{"compound": "Hf5ZrN6", "space_group": "P-6m2", "system": "neutral Hf vacancy (site 3 of 3), 48-atom cell", "method": "rev-vdW-DF2", "density of states within about 0.4 eV of the Fermi level [states/eV per atom]": 0.245}
{"compound": "antifluorite Li₂Se (1 1 1)", "system": "13.7 Å thick film", "method": "PBEsol+D3", "surface energy [J/m2]": 0.6}